DFT results

[DFT (PBEsol)] Sn-substituted anatase TiO2 (1 Sn on Ti sites per 8 formula units), epitaxial (101) film, 0% in-plane biaxial strain, P-42m symmetry (remark: not checked against measurements): lowest optical phonon frequency ω(Γ) for the 24-atom cell with no LO-TO correction = 62 cm-1, highest zone-centre optical phonon frequency in the 24-atom cell without LO-TO splitting = 804 cm-1
[DFT (PBEsol)] cubic Mo [Im-3m], Os_Mo at the 1/2⟨111⟩ edge dislocation, slip vector 1/2⟨111⟩ on (110), line sense along ⟨112⟩, one defect per 7.7 Å of dislocation length: nearest-neighbor distance of Os at the dislocation core = 2.47 angstrom, Löwdin Q(Os), core site = 0.19 e, distance of the lowest-energy site from the dislocation core centre = 0.7 angstrom, Voronoi excess volume of its most favourable core site before segregation = -3.3 %
[r2SCAN meta-GGA] hexagonal SiC [P63mc], Ti_Si at the Si core of the vacancy-type Frank partial dislocation, polytype 4H, Burgers vector b = 1/4[0001], line sense ⟨11-20⟩, fault lying in (0001), best core structure located, defects 12.3 Å apart along the core (remark: this method missed its lab check in Si; the clean core has a lower form, which was corrected for): segregation energy to the dislocation for charge state 0, sign chosen so that positive means attraction = 1.12 eV
[ωB97M-V//ωB97X-D3(BJ)] dissociative electron capture by gaseous GaOCl to give GaO⁻ and atomic chlorine (remark: not checked against measurements): thermochemical threshold Eth(0 K) = 1.10 eV